Computed values

amorphous In-Ga oxide (In:Ga = 3:1), O atom (bonded to 2 In and 2 Ga; 3.40 Å from the defect) at interstitial H (charge -1; as a hydroxyl; nearest metals Ga at 2.7 Å, Ga at 2.7 Å, In at 2.8 Å, In at 2.8 Å and Ga at 3.2 Å) by DFT-r2SCAN (remark: not checked against measurements; a learned potential made the glass; metals trap two of the electrons, and in HSE06 such forms are almost never as stable as charge +1; includes a lasting rearrangement of the glass; without the cell's charged background, about 0.2 eV higher per unit of positive charge; with the core hole its sign may differ) -> initial-state ΔBE(O 1s) vs. the O mean in the defect-free film 0.30 eV, initial-state chemical shift of the O 1s XPS binding energy from the same atom's defect-free value -0.09 eV
amorphous InGaZnO_x (In/Ga/Zn molar ratio 5/1/6), O atom (bonded to 1 In, 1 Ga and 2 Zn; 2.85 Å from the defect) at interstitial H (charge +1; as a hydroxyl; nearest metals Zn at 2.4 Å, Zn at 2.4 Å, In at 2.6 Å, Ga at 2.7 Å and In at 2.9 Å) by DFT-r2SCAN (remark: not checked against measurements; a learned potential made the glass; without the cell's charged background, about 0.2 eV higher per unit of positive charge; with the core hole its sign may differ) -> initial-state ΔBE(O 1s) vs. the O mean in the defect-free film 1.06 eV, initial-state chemical shift of the O 1s XPS binding energy from the same atom's defect-free value 0.09 eV